Simulation summary

[r²SCAN+rVV10] polar orthorhombic (Pca21) Hf0.5Zr0.5O2 with Tm on 12.5% of the cation sites and compensating vacancies on 3.12% of the O sites, stress-free, one quasi-random Hf14Zr14Tm4O62 cell, uniform polarization reversal with the polar and spacer layers swapping roles: mean travel of the anions relative to the cations = 0.452 Å, effective charge of an anion over its travel = -1.99 e
[r²SCAN+rVV10] polar orthorhombic Hf0.75Zr0.25O2 (space group 29) with a cation-site Ti fraction of 6.25%, stress-free, one quasi-random Hf23Zr7Ti2O64 cell, uniform polarization reversal with oxygen crossing the cation planes, through Pbcm: mean travel of the anions relative to the cations = 0.692 Å, effective charge of an anion over its travel = -2.04 e
[r²SCAN+rVV10] polar orthorhombic (Pca21) Hf0.5Zr0.5O2 with Mg on 6.25% of the cation sites and compensating vacancies on 3.12% of the O sites, (111) film at 0% biaxial strain, one quasi-random Hf15Zr15Mg2O62 cell, uniform polarization reversal with oxygen crossing the cation planes, through Pbcm: mean travel of the anions relative to the cations = 0.748 Å, effective charge of an anion over its travel = -2.00 e
[r²SCAN+rVV10] polar orthorhombic (Pca21) HfO2 with Se on 3.12% of the anion sites, stress-free, Hf32O62Se2 cell, uniform polarization reversal with the polar and spacer layers swapping roles: mean travel of the anions relative to the cations = 0.625 Å, effective charge of an anion over its travel = -1.94 e
[r²SCAN+rVV10] Mg-substituted polar orthorhombic HfO2 with Mg on 6.25% of cation sites and 3.12% of the O sites vacant to compensate it, (001) film at -2% biaxial strain, one quasi-random Hf30Mg2O62 cell, uniform polarization reversal with the polar and spacer layers swapping roles: mean travel of the anions relative to the cations = 0.501 Å, effective charge of an anion over its travel = -2.04 e
[r²SCAN+rVV10] vacancy-compensated, anion-doped Pca2₁ Hf0.5Zr0.5O2 with N on 3.12% of anion sites and 1.56% of O sites empty, (111) film at -2% biaxial strain, one quasi-random Hf16Zr16O61N2 cell, uniform polarization reversal with oxygen crossing the cation planes, through Pbcm: mean travel of the anions relative to the cations = 0.687 Å, effective charge of an anion over its travel = -2.01 e
[r²SCAN+rVV10] wurtzite-structure GaN containing 12.5 at.% strontium and 12.5 at.% germanium relative to total cations, stress-free, one quasi-random Ga36Sr6Ge6N48 cell, uniform polarization reversal through the layered hexagonal structure: mean travel of the anions relative to the cations = 1.289 Å, effective charge of an anion over its travel = -2.99 e
[r²SCAN+rVV10] polar orthorhombic (Pca21) ZrO2 with Ba on 3.12% of the cation sites and Nb on 6.25% of the cation sites, stress-free, one quasi-random Zr29Nb2BaO64 cell, uniform polarization reversal through the tetragonal structure: mean travel of the anions relative to the cations = 0.581 Å, effective charge of an anion over its travel = -1.97 e
[r²SCAN+rVV10] polar orthorhombic (Pca21) ZrO2 with uncompensated vacancies on 1.56% of the O sites, (111) film at +2% biaxial strain, Zr32O63 cell, uniform polarization reversal with the polar and spacer layers swapping roles: mean travel of the anions relative to the cations = 0.532 Å, effective charge of an anion over its travel = -1.99 e